Computed values

non-crystalline InGaZnO4, O atom (bonded to 1 In, 1 Ga and 1 Zn; 2.20 Å from the defect) at interstitial H (charge -1; as a hydroxyl; nearest metals Ga at 2.5 Å, Ga at 2.5 Å, Ga at 2.8 Å, Ga at 2.9 Å and In at 3.0 Å); HSE06 on r2SCAN geometries (remark: such values missed their lab check; a learned potential made the glass; metals trap two of the electrons, and in HSE06 such forms are almost never as stable as charge +1; includes a lasting rearrangement of the glass); NQCC C_Q for ¹⁷O 3.10 MHz